an isolated pair of neutral Re and Os atoms, lowest electronic state found, head-on collision, by centre-of-mass energy
functional: scalar-relativistic Hartree-Fock
remark: not checked against measurements; lacks spin-orbit coupling, which matters here
r_min at 10 eV: 1.706 Å
r_min at 30 eV: 1.458 Å
r_min at 100 eV: 1.214 Å

an isolated pair of neutral N and Sn atoms, lowest electronic state found, head-on collision, by centre-of-mass energy
functional: scalar-relativistic CCSD(T)
remark: not checked against measurements
r_min at 1 eV: 1.510 Å
r_min at 3 eV: 1.449 Å
r_min at 10 eV: 1.317 Å
r_min at 30 eV: 1.134 Å
r_min at 100 eV: 0.882 Å
r_min at 300 eV: 0.658 Å

Lu + Lu system (two neutral atoms in free space), lowest-lying state found, central collision (b = 0), energy in the centre-of-mass frame
functional: scalar-relativistic MP2
remark: not checked against measurements; far from CCSD(T), as second order isn't enough
r_min at 3 eV: 1.954 Å
r_min at 10 eV: 1.700 Å
r_min at 30 eV: 1.448 Å

pair of neutral Re and Ir atoms in vacuum, lowest-lying state found, central collision (b = 0), energy in the centre-of-mass frame
functional: scalar-relativistic ωB97M-V
remark: not checked against measurements
r_min at 300 eV: 0.996 Å
r_min at 1000 eV: 0.768 Å
r_min at 3000 eV: 0.583 Å

pair of neutral Lu and Hg atoms in vacuum, lowest-lying state found, central collision (b = 0), energy in the centre-of-mass frame
functional: scalar-relativistic ωB97M-V
remark: not checked against measurements
r_min at 1 eV: 2.363 Å
r_min at 3 eV: 2.142 Å
r_min at 10 eV: 1.844 Å
r_min at 30 eV: 1.555 Å
r_min at 100 eV: 1.253 Å
r_min at 300 eV: 1.006 Å

pair of neutral La and Re atoms in vacuum, lowest-lying state found, central collision (b = 0), energy in the centre-of-mass frame
functional: scalar-relativistic ωB97M-V
remark: not checked against measurements
r_min at 1000 eV: 0.762 Å
r_min at 3000 eV: 0.563 Å